Computed values

compound & space group & method & bare conduction-electron plasma energy E$_{p}$ [eV] & unscreened plasma energy (minimum over polarisation directions) [eV] & energy of the lowest-lying plasmon [eV] & localized surface plasmon resonance quality factor −ε$_{1}$/ε$_{2}$ at 633 nm & solar absorptivity of the opaque material [%] & visible light transmission (VLT) through a 10 nm film [%] \\
\hline
Mo3Rh2Pt2 & P-1 & r²SCAN & 4.56 & 3.80 & 12.51 & 0.17 & 30 & 10 \\
Ag4In2Al & Cm & r²SCAN & 7.05 & 6.61 & 9.91 & 1.1 & 19 & 19 \\